{"formula": "amorphous Al2O3 with 7.2 OH per 100 Å² of surface", "case": "reaction O-H* + Hf(MeCp)2Me(OMe) → O-Hf(MeCp)2(OMe)* + CH4 (Hf(MeCp)2Me(OMe) = methoxo(methyl)bis(methylcyclopentadienyl)hafnium), 2.22 nm² cell, gas at 10 Pa", "xc": "transition-state theory on r²SCAN+rVV10", "remark": "this method missed its lab check on sticking probabilities; one patch of a glass that a learned potential made; the slab has a lower form", "base-10 logarithm of the reverse rate coefficient in s⁻¹ at 250 °C": -9.0, "base-10 logarithm of the reactive sticking coefficient, 250 °C": -2.3}